DFT results

tetragonal SrMgIn₃ (space group I-4m2, tetragonal), lead-on-indium substitution (Pb_{In}) (5-fold site), 1 out of 15 / SCAN+rVV10 / density of states within about 0.4 eV of the Fermi level: 0.294 states/eV per atom
trigonal PtNiCu₂Al₆ (space group P3m1, trigonal), gallium-on-aluminum substitution (Ga_{Al}) (site 6 of 6), 1 out of 24 / PBEsol (remark: doubtful) / density of states within about 0.4 eV of the Fermi level: 0.200 states/eV per atom
In₃Se₄, sheet / rev-vdW-DF2 / density of states within about 0.4 eV of the Fermi level: 0.187 states/eV per atom
orthorhombic Ti₃Mo₂Si₃ (space group Amm2, orthorhombic) / optB86b-vdW / density of states within about 0.4 eV of the Fermi level: 0.766 states/eV per atom
orthorhombic Hf₂MoPtSi₂ (space group Pmn2₁, orthorhombic), zirconium-on-hafnium substitution (Zr_{Hf}) (9-fold site), 1 out of 8 / r²SCAN+D3(BJ)-ATM / density of states within about 0.4 eV of the Fermi level: 0.506 states/eV per atom
φ-Mn₃Al₁₀, silicon-on-aluminum substitution (Si_{Al}) (13-fold site), 1 out of 20 / LDA / density of states within about 0.4 eV of the Fermi level: 0.529 states/eV per atom / spin polarisation near the Fermi level: 1.70 % / net spin moment of the cell: 7.306 μB / largest spin moment on one atom: 1.512 μB
cubic ZrCo₄Pd (space group F-43m, cubic), neutral zirconium on the palladium site (Zr_{Pd}), 24-atom supercell / HISS / density of states within about 0.4 eV of the Fermi level: 0.299 states/eV per atom / spin polarisation near the Fermi level: 20.25 % / net spin moment of the cell: 24.01 μB / largest spin moment on one atom: 1.954 μB
tetragonal NpOs₂Si₂ (space group I4/mmm, tetragonal), copper-on-osmium substitution (Cu_{Os}), 1 out of 10 / PBEsol / density of states within about 0.4 eV of the Fermi level: 1.624 states/eV per atom / spin polarisation near the Fermi level: 66.20 % / net spin moment of the cell: 17.13 μB / largest spin moment on one atom: 3.318 μB